DFT results

r2SCAN+rVV10 on rev-vdW-DF2 geometries predicts that an ordered monolayer of the alkyne C20H38 (C-H* + R-C≡CH → C-CH=CHR*, R = octadecyl) on H-saturated diamond(111) with a single H bonded to each surface C atom (molecules packed at 5.21 per nm², 2 to a cell) (remark: not checked against measurements) has a grafting energy per molecule from the vapour onto the ungrafted surface (favourable when negative) of -2.79 eV. rev-vdW-DF2 predicts that an ordered monolayer of the phosphonic acid C7H9O3P (R-PO(OH)2 → RPO3H* + H*, R = benzyl, H* on a surface anion) on adsorbate-free anatase TiO2(101) (molecules packed at 5.17 per nm², 2 to a cell) (remark: not checked against measurements; protons moved, so the layer isn't quite the equation's product) has a grafting energy per molecule from the vapour onto the ungrafted surface (favourable when negative) of -1.94 eV and a monolayer formation energy per unit area from the uncoated surface and the gas (negative if favourable) of -10.0 eV/nm².